Calculated properties

bare monoclinic HfO2(-111), ligand transfer O* + Hacnac → O-H* + acnac* (acnac = 4-iminopent-2-en-2-olate), which hands acnac to a top Hf atom (originally bonded to 6 O), 1.31 nm² cell
functional: r2SCAN+rVV10
new O–Hf bond length in the product: 2.20 Å
new H–O bond length in the product: 0.96 Å